First-principles data

Task: estimate the PBEsol + defect scattering theory result for ScSi (scandium monosilicide) (No. 63) (remark: not checked against measurements; this defect holds the excess only above a site fraction of about 3e-03 at 400 °C).
Answer: Δρ$_{0}$ per at.% excess Sc, Sc_Si antisite-compensated, dilute limit 76.7 μΩ·cm

Q: What does PBEsol + defect scattering theory give for Al$_{3}$Sc (scandium trialuminide) (No. 221) (remark: not checked against measurements; this defect holds the excess only below a site fraction of about 3e-09 at 400 °C)?
A: The Δρ$_{0}$ per at.% excess Sc, Al-vacancy-compensated, dilute limit is 43.6 μΩ·cm.